Simulation summary

Ca<sub>6</sub>Sn<sub>2</sub>NF (space group Fm-3m, cubic) | DFT-HSE06 | lattice constant a: 9.822 Å | density: 3.581 g/cm³ | mean distance to the nearest neighbour: 2.603 Å | mean distance from Sn to its 12 nearest neighbours: 3.474 Å
α-quartz SiO<sub>2</sub>, iron-for-silicon substitution, substitution level 1/9 | revTPSS | net spin moment of the cell: 4 μB | largest spin moment on one atom: 3.118 μB